[Boltzmann equation in PBEsol] marcasite-type OsAs2: average lattice thermal conductivity at room temperature from the Boltzmann transport equation (PBEsol) = 31.31 W/mK